compound & space group & case & functional & remark & result \\
\hline
V2S3Se & P-6m2 & +3% biaxial strain in the (0001) plane & PBE+D3(BJ) & - & lattice constant a 3.276 Å; lattice constant c 23.10 Å; density 4.286 g/cm³; mean distance to the nearest neighbour 2.405 Å; shortest distance from S to its first shell of neighbours 2.380 Å; longest distance from S to its first shell of neighbours 2.383 Å \\
RuCoNi2Si8 & P4/mmm & - & PET-OMat-S (machine-learned potential) & - & bulk modulus 159 GPa \\
Au5Cu3Sn8 & P-3m1 & - & PBE & - & density of states within about 0.4 eV of the Fermi level 0.348 states/eV per atom \\
dinickel germanide (Ni$_2$Ge) & P6$_3$/mmc, No. 194 & +1% biaxial strain in the (0001) plane & PBE & - & volume 12.1 Å³ per atom \\
AuLa$_2$Ge$_3$Si$_3$ & Amm2, No. 38 & - & PBE & - & volume 22.2 Å³ per atom \\
melilite-type strontium magnesium disilicate & - & on the lattice of Sr2MgGe2O7 & HSE03 & - & calculated smallest direct gap 5.947 eV \\
GeSb$_2$S$_2$Te$_2$ & - & isolated sheet & LDA & doubtful & mean electron mass 0.12 electron masses \\
VMnFe4 & P-6m2 & - & MACE-MPA-0 (machine-learned potential) & - & lowest optical phonon at the zone centre (negative if imaginary) 39.42 cm⁻¹ \\